Calculated properties

## surface dissociation step CH₂CCHCCH₂* + * → CH₂CCHCCH* + H* on Ni/Si-terminated NiSi(111)
harmonic transition-state theory on rev-vdW-DF2 results
remark: this method missed its lab check on barriers; the surface itself rearranges
lg(k_fwd/s⁻¹) at 200 °C: 0.5
lg(k_fwd/s⁻¹) at 300 °C: 2.7
lg(k_fwd/s⁻¹) at 400 °C: 4.2
log10 k_b (s⁻¹ per site, unit coverages) at 300 °C: -0.1